Calculations on an O atom (bonded to H and C, and to Ga of the surface; donating an H bond to O) of intact adsorbed hexafluoroacetylacetone (enol) on InGaZnO4 (amorphous, bare surface) (θ = 0.86 nm⁻²) with r²SCAN ΔSCF on r²SCAN+rVV10 geometries (remark: not checked against measurements; one small patch, and a learned potential made the glass; at best metastable, as a reacted form is lower; a bond of the surface opens) yield a core-level O 1s binding-energy shift (relative to O bonded to H and C in gaseous Hhfac) of -1.41 eV, an initial-state part of the O 1s shift (relative to O bonded to H and C in gaseous Hhfac) of 0.23 eV and a final-state (screening) part of the O 1s shift (relative to O bonded to H and C in gaseous Hhfac) of -1.64 eV. Calculations on the SISF on (111) in AuCu3 [Pm-3m, No. 221] (displacement vector 1/3[-1-12], under 2% biaxial tension in the fault plane) with r²SCAN (remark: rough) yield an expansion normal to the fault plane of 0.01 Å. With r²SCAN with spin–orbit coupling + Boltzmann transport with a constant mean free path, we obtain for Li2AuSn [F-43m] (r2SCAN structure) (remark: not checked against measurements) a transverse ordinary magnetoresistance Δρ/ρ0 (three-axis mean, B × mean free path = 100 T·nm) of 0.51 %, a transverse ordinary magnetoresistance Δρ/ρ0 (three-axis mean, B × mean free path = 1000 T·nm) of 21 %, a three-axis-averaged longitudinal orbital magnetoresistance at Bλ = 100 T·nm of 0.50 % and a three-axis-averaged longitudinal orbital magnetoresistance at Bλ = 1000 T·nm of 17 %. With r²SCAN+rVV10, we obtain for the removal of one surface atom as NiO(g) on initially unpassivated NiAl(110) with oxygen adsorbed to an areal density of 13.0 atoms/nm² (cell area 0.92 nm²) (remark: not checked against measurements; a rebuilt layer, which a real surface needn't reach; an upper bound; r2SCAN+rVV10's magnetism here may be an artefact) a ΔE_rem (minimum over sites found, any ligands supplied by the surface) of 7.48 eV. Calculations on Si cluster model Si(SiH3)(OH)2-H undergoing Si-H oxidation by peroxyacetic acid in water (microsolvated by 3 additional H2O, c(etchant) = 1 mol/L, oxidation in multiple steps) with LC-ωPBE-D3(BJ)/SMD//B3LYP-D4 (remark: this method missed its lab check; the change with temperature is unreliable) yield a log10 of the Eyring rate constant per bond (s⁻¹) at 80 °C and 1 M etchant of -6.5. With r²SCAN+rVV10//rev-vdW-DF2, we obtain for the reaction MoO((CH3)3CN)* → MoO* + (CH3)3CN* on Mo(111) (remark: this method puts whole depositions too far uphill) a reaction energy with each species adsorbed separately of 0.81 eV. With r²SCAN+rVV10, we obtain for the reaction Al* + 3 F* + CH4(g) → Al vacancy + AlF2(CH3)(g) + HF(g) at a top Al atom (originally bonded to 3 O and 3 F) on fluorinated α-Al2O3 (0001) surface with an F coverage of 15.3 nm⁻² (cell area 1.37 nm²) (remark: this method missed its lab check on which materials etch) a total reaction energy per atom removed of 6.62 eV. Calculations on a single Sn-for-Mo substitution 4.1 Å under the terminating Si plane of Mo3Si(110) with rev-vdW-DF2 (remark: this method missed its lab check on pure metals) yield a substitution energy referenced to solid α-Sn and solid Mo of 2.85 eV.